r2SCAN+rVV10 gives free-standing rs-MgO(100) (bulk space group Fm-3m, thickness of 8 cation layers) (cell: 2×2, cell area: 35 Å², H2O uptake: 4 per face per cell) (remark: not checked against measurements) an expansion (+) or contraction (−) of the 1–2 cation layer spacing relative to bulk (numbering starts at the outermost layer, both faces averaged) of 2.1 %, an expansion (+) or contraction (−) of the 2–3 cation layer spacing relative to bulk (numbering starts at the outermost layer, both faces averaged) of -0.2 %, an expansion (+) or contraction (−) of the 3–4 cation layer spacing relative to bulk (numbering starts at the outermost layer, both faces averaged) of 0.2 % and an expansion (+) or contraction (−) of the 4–5 cation layer spacing relative to bulk (numbering starts at the outermost layer, both faces averaged) of 0.0 %.